DFT results

## Si: the Si(001) surface with 1 Ge and 2 Si added, structure c05d9b
PBEsol results
energy referenced to the starting point: -0.44 eV

## SiC: 4H-SiC with 1 O added, and 2 C and 1 Si removed, in charge state +2, structure 61d6f5
PBEsol results
energy referenced to the starting point: -0.09 eV

## HfO2: monoclinic HfO2 with 3 O added, in charge state −2, structure bb3a27
PBEsol results
energy referenced to the starting point: -0.66 eV

## SiO2: α-quartz with 1 C and 3 N added, and 2 O removed, structure 58d383
PBEsol results
energy referenced to the starting point: -5.23 eV

## AlN: AlN with 1 C, 1 Si and 2 H added, and 1 Al and 1 N removed, structure b19089
DFT (r2SCAN) results
energy referenced to the starting point: -0.47 eV

## ZrO2: monoclinic ZrO2 with 2 N and 3 H added, in charge state +1, structure b1c75f
PBEsol results
energy referenced to the starting point: -1.07 eV

## GaN: GaN with 1 C, 1 Mg and 1 H added, and 1 Ga and 1 N removed, in charge state −1, structure 3d1ae9
PBEsol results
energy referenced to the starting point: -0.47 eV

## Al2O3: α-Al2O3 with 1 Hf, 2 O and 1 H added, and 1 Al removed, in charge state +2, structure e82878
DFT (r2SCAN) results
energy referenced to the starting point: -0.61 eV

## Ge: the Ge(001) surface with 1 O, 2 P and 2 H added, structure 0859b0
PBEsol results
energy referenced to the starting point: -1.18 eV